Computed values

hcp Zn in P63/mmc by PET-OMat-S (machine-learned potential) (remark: doubtful: it relaxed to a cell whose proportions differ from the given one's by over 8%) → lowest zone-center optical phonon frequency (negative if imaginary) 64.84 cm-1